Calculated properties

When La2InTe (P4/mmm) is calculated with r²SCAN+rVV10, the magnetic moment is 0.00 Bohr magnetons per atom.
When La3Co2Sn7 (Cmmm) is calculated with r2SCAN meta-GGA, the magnetic moment is 0.12 Bohr magnetons per atom.
We ran r2SCAN meta-GGA on ZrCu4Al2 (I4/mmm) and found that its magnetic moment is 0.00 Bohr magnetons per atom.
When CaGe3Se4 (Pm) is calculated with r²SCAN+rVV10, the magnetic moment is 0.00 Bohr magnetons per atom.
We ran r²SCAN+U on Ca3WO6 (R-3) and found that its magnetic moment is 0.00 Bohr magnetons per atom.
When BaAg2As2 (I4/mmm) is calculated with DFT (PBEsol), the magnetic moment is 0.00 Bohr magnetons per atom.
When Ba2GeO4 (Pnma) is calculated with r²SCAN0, the magnetic moment is 0.00 Bohr magnetons per atom.
When NdRu2B2 (Fddd) is calculated with r2SCAN meta-GGA (remark: 4f moments left out), the magnetic moment is 0.00 Bohr magnetons per atom.